tetragonal MnRh2Sb (manganese rhodium antimonide) [I4/mmm, No. 139]
functional: OFR2
density of states N(E) averaged over approximately E_F ± 0.2 eV: 0.344 states/eV per atom
Fermi-surface average of v_F: 5.654 10⁵ m/s
near-E_F spin polarization: 9.02 %
highest spin magnetic moment among all atomic sites: 3.731 μ_B

tetragonal Ta-W-Ni compound Ta5W4Ni [P4/mmm, No. 123]
functional: r²SCAN
density of states N(E) averaged over approximately E_F ± 0.2 eV: 0.807 states/eV per atom

monoclinic Ca2CuGe2 (calcium copper germanide) [C2/m, No. 12]
functional: GGA-PBEsol
density of states N(E) averaged over approximately E_F ± 0.2 eV: 0.319 states/eV per atom

cubic Ti-Tc-Ni-Al compound TiTcNiAl [F-43m, No. 216], on the lattice of TiTcPtAl
functional: mTASK
density of states N(E) averaged over approximately E_F ± 0.2 eV: 0.111 states/eV per atom
highest spin magnetic moment among all atomic sites: 0.246 μ_B

Mg2Pt4B [Cmmm], -3% biaxial strain in the (001) plane, other dimensions held
functional: DFT-LDA
density of states N(E) averaged over approximately E_F ± 0.2 eV: 0.291 states/eV per atom

tetragonal Y-Pd-Zn compound Y3PdZn2 [P4/mmm, No. 123], +2.4% uniaxial strain along [001]
functional: GGA-PBEsol
density of states N(E) averaged over approximately E_F ± 0.2 eV: 0.720 states/eV per atom
strain energy: 2.512 meV atom⁻¹
stress along the uniaxial loading direction (positive for tension): 1.755 GPa

Cr3Si-type V3Ni, -1% uniaxial strain along [111]
functional: SG4
density of states N(E) averaged over approximately E_F ± 0.2 eV: 1.473 states/eV per atom
strain energy: 0.905 meV atom⁻¹
stress along the uniaxial loading direction (positive for tension): -2.259 GPa

monoclinic Ti-Co-Al compound Ti4CoAl3 [Cm, No. 8], +1% biaxial strain in the (001) plane
functional: HSE
density of states N(E) averaged over approximately E_F ± 0.2 eV: 0.524 states/eV per atom
strain energy: 1.822 meV atom⁻¹
half-trace of the in-plane stress tensor (compression negative): 1.942 GPa

orthorhombic Ti4N (titanium nitride) [Cmce, No. 64], on the lattice of Zr4N
functional: r²SCAN
density of states N(E) averaged over approximately E_F ± 0.2 eV: 0.773 states/eV per atom

orthorhombic Pt-Cu-Al compound PtCuAl [Imma, No. 74]
functional: DFT-LDA
density of states N(E) averaged over approximately E_F ± 0.2 eV: 0.375 states/eV per atom

monoclinic Hf4N3 (hafnium nitride) [C2/m, No. 12], -2% biaxial strain in the (001) plane
functional: HSE
density of states N(E) averaged over approximately E_F ± 0.2 eV: 0.292 states/eV per atom
strain energy: 14.85 meV atom⁻¹
half-trace of the in-plane stress tensor (compression negative): -9.338 GPa

Zr2N2Te [P-3m1]
functional: r²SCAN
density of states N(E) averaged over approximately E_F ± 0.2 eV: 0.109 states/eV per atom

orthorhombic In2Ga3As2Bi3 [Imm2, No. 44], -0.75% biaxial strain in the (001) plane
functional: GGA-PBEsol
density of states N(E) averaged over approximately E_F ± 0.2 eV: 0.117 states/eV per atom
strain energy: 0.773 meV atom⁻¹
half-trace of the in-plane stress tensor (compression negative): -0.485 GPa

monoclinic Pt3Si, -2% biaxial strain in the (100) plane
functional: r²SCAN
density of states N(E) averaged over approximately E_F ± 0.2 eV: 0.213 states/eV per atom
strain energy: 11.40 meV atom⁻¹
half-trace of the in-plane stress tensor (compression negative): -6.017 GPa

tetragonal AgSb2PSe2 [I-4m2, No. 119], on the lattice of AgIn2PSe2
functional: TASK
density of states N(E) averaged over approximately E_F ± 0.2 eV: 0.270 states/eV per atom

tetragonal CeRuSbO [P4/nmm, No. 129]
functional: r²SCAN+SOC
density of states N(E) averaged over approximately E_F ± 0.2 eV: 0.663 states/eV per atom
highest spin magnetic moment among all atomic sites: 0.761 μ_B
largest magnitude of the atomic orbital moment μ_L: 0.229 μ_B

cubic perovskite BaNbO3 [Pm-3m], +1% biaxial strain in the (111) plane, other dimensions held
functional: r²SCAN
density of states N(E) averaged over approximately E_F ± 0.2 eV: 0.260 states/eV per atom
strain energy: 3.153 meV atom⁻¹
half-trace of the in-plane stress tensor (compression negative): 4.042 GPa

trigonal Ni4In3Sn2Sb (nickel indium tin antimonide) [P3m1, No. 156]
functional: vdW-DF-C09
density of states N(E) averaged over approximately E_F ± 0.2 eV: 0.386 states/eV per atom

tetragonal Zr-In-Sn compound Zr5In2Sn [I4/mmm, No. 139]
functional: GGA-PBEsol
density of states N(E) averaged over approximately E_F ± 0.2 eV: 0.872 states/eV per atom

monoclinic VZrS2Se2 [C2/m, No. 12]
functional: rev-vdW-DF2
density of states N(E) averaged over approximately E_F ± 0.2 eV: 0.543 states/eV per atom
near-E_F spin polarization: 75.60 %
highest spin magnetic moment among all atomic sites: 1.037 μ_B

tetragonal Cu-Ag compound Cu3Ag [I4/mmm, No. 139]
functional: HSE
density of states N(E) averaged over approximately E_F ± 0.2 eV: 0.216 states/eV per atom
Fermi-surface average of v_F: 14.23 10⁵ m/s

hexagonal vanadium digermanide [P6222, No. 180], +3.6% biaxial strain in the (11-20) plane
functional: revTPSS
density of states N(E) averaged over approximately E_F ± 0.2 eV: 0.683 states/eV per atom

orthorhombic ordered ZrS1.5Se0.5 [Fmm2, No. 42], at 8 GPa
functional: r²SCAN+D3(BJ)
density of states N(E) averaged over approximately E_F ± 0.2 eV: 0.364 states/eV per atom

TaCrGe [P-62m]
functional: GGA-PBEsol
density of states N(E) averaged over approximately E_F ± 0.2 eV: 0.556 states/eV per atom